| formula | symmetry | case | functional | remark | result |
|---|---|---|---|---|---|
| orthorhombic HfAu3 | #59 | (001) surface on top, [100] current flow, single-crystal, purely diffuse surfaces, a the shorter of the a and b axes | r2SCAN + a Boltzmann size-effect model | not checked against measurements; its bulk resistivity comes from a calculation that missed its lab check | square-wire resistivity at 295 K (5 nm wide) 59.7 μΩ cm; square-wire resistivity at 295 K (10 nm wide) 39.6 μΩ cm; square-wire resistivity at 295 K (20 nm wide) 29.9 μΩ cm |
| otherwise bare AlN(10-10) | - | reaction NH2* + H* → NH* + H2(g) (elimination from an adsorbed fragment; the group's H leaves with the other site's H) at two bonded surface atoms (Al-NH2 and N-H), slab model with a 1.23 nm² lateral cell | r2SCAN+rVV10 | not checked against measurements; a structure isn't fully relaxed; the surface rearranged as it relaxed | activation barrier (from the start of the path) 5.56 eV |
| α-quartz SiO2 | #154 | complex of a Sn-on-Si substitution and the Li interstitial, minimum-energy configuration at every charge state | HSE06 | the supercell may bias an open shell's anisotropy; not checked against measurements | slope of the formation energy with tensile biaxial strain in the (001) plane (charge 0) -156 meV/%; slope of the formation energy with tensile strain under uniaxial stress along [100] (charge 0, minimum over orientations) -110 meV/%; slope of the formation energy with tensile strain under uniaxial stress along [100] (charge 0, maximum over orientations) -38 meV/% |
| CH4(a) → CH3(a) + H(a) on Si-terminated NbSi2(10-12) predosed to a coverage of 3.9 Cl atoms/nm² | - | slab area 1.53 × 10⁻¹⁴ cm² per cell | harmonic transition-state theory on rev-vdW-DF2 | this method missed its lab check on clean surfaces' barriers | log10 of the forward rate constant in s⁻¹ (200 °C) -4.1; log10 of the forward rate constant in s⁻¹ (300 °C) -1.7; log10 of the forward rate constant in s⁻¹ (400 °C) 0.0; log10 of the backward rate constant in s⁻¹ (300 °C, per site at unit coverages) -0.9; log10 of the reaction probability per collision from the gas (300 °C, if the layer doesn't block it) -13.0 |
| bare Ir(111) | - | band of the Al-Cl stretch of Cl bonded to Al (one mode per cell) at the reacting site after the step AlCl3 → AlCl2* + Cl*, 1.0 nm² cell | rev-vdW-DF2 | such values missed their lab check in r2SCAN+rVV10; the product may have lower forms | harmonic wavenumber 548 cm-1 |
| amorphous In-Zn oxide (In:Zn = 1:2) | - | O atom (bonded to 2 In and 2 Zn; 3.20 Å from the defect) at interstitial H (charge -1; as a hydroxyl; nearest metals Zn at 2.4 Å, In at 2.5 Å, Zn at 2.6 Å, In at 2.7 Å and Zn at 2.7 Å) | r2SCAN | such values missed their lab check; a learned potential made the glass; it may ionize in a larger cell; metals trap two of the electrons, and in HSE06 such forms are almost never as stable as charge +1 | quadrupole coupling C_Q of ¹⁷O 2.40 MHz; field-gradient asymmetry η 0.81 |
| MoSSe bilayer undergoing AbA BcB → AbA CaC interlayer sliding, layers S-Mo-Se (lower) and Se-Mo-S (upper) counted from the bottom | - | biaxially strained by +2%, stacking written from the bottom layer up, anion sites capitalized | LDA | not checked against measurements | 2D elastic constant C11 of one layer 116.5 N/m; 2D elastic constant C12 of one layer 26.4 N/m |
| diamond cubic Si | - | complex of Au at a substitutional site and C at a substitutional site, minimum-energy configuration at every charge state | DD-r2SCAN | the spin is unsure | relaxation volume (charge -1, Fermi level at the valence band top) -21.5 Å³; relaxation volume (charge -1, Fermi level at the conduction band bottom) -18.7 Å³; slope of the formation energy with tensile biaxial strain in the (001) plane (charge -1, Fermi level at the valence band top) 168 meV/%; slope of the formation energy with tensile strain under uniaxial stress along [110] (charge -1, Fermi level at the valence band top, minimum over orientations) 37 meV/%; slope of the formation energy with tensile strain under uniaxial stress along [110] (charge -1, Fermi level at the valence band top, maximum over orientations) 120 meV/% |
| near-interface interstitial O atom in the Al2O3-on-GaN(0001) stack | - | 3.8 Å into the amorphous Al2O3 from interface 1, the Ga face, (0001), of GaN against Al2O3, bonded to 2 Al + 1 Ga at charge 0, bonded to 2 Al + 1 Ga at charge -2 | r2SCAN | one site in one model; includes a wider rearrangement of the stack; the defect moves or rebonds away from this site; the same calculation in HSE06 missed its lab check | effective correlation energy U (charge -1) -0.37 eV |
| orthorhombic HfO2 | #29 | complex of a Sc-on-Hf substitution and the H interstitial, minimum-energy configuration at every charge state | HSE06 | not checked against measurements | relaxation volume (charge 0) 1.6 Å³; slope of the formation energy with tensile biaxial strain in the (001) plane (charge 0) -16 meV/%; slope of the formation energy with tensile strain under uniaxial stress along [100] (charge 0) -5 meV/% |
| amorphous Ta2O5 with 4.7 OH per nm² | - | C atom (in C8H20N2OTa; bonded to 2 H, N and C; C-N 1.46 Å, C-C 1.52 Å) of the adsorbed product of the step O-Ta(NtBu)(NEt2)2* + H2O → O-Ta(NtBu)(NEt2)(OH)* + HNEt2 (earlier: Ta(NtBu)(NEt2)3 binds at O-H and loses NEt2 as HNEt2), coverage 0.79 per nm² | PBEsol ΔSCF on r2SCAN+rVV10 geometries | its lab check passed, but had no case like this; one small patch, and a learned potential made the glass; the surface is metastable, as it has a lower form; the product may have lower forms | core-level C 1s binding energy (from the vacuum level of the adsorbate-free surface, calibrated to one measured line) 290.08 eV |
| α-Al2O3 | R-3c | Cl on O's site next to La on Al's site, charge 0, spin 1/2, about C1 symmetry, nucleus: Al with 6 O at 1.80 to 2.03 Å, 4.9 Å from the atom with the most spin | HSE06 | this charge is never the stable one; the isotropic part lacks core polarization | principal ²⁷Al hyperfine value (smallest in size) 40.7 MHz; principal ²⁷Al hyperfine value (middle in size) 40.9 MHz; principal ²⁷Al hyperfine value (largest in size) 44.7 MHz |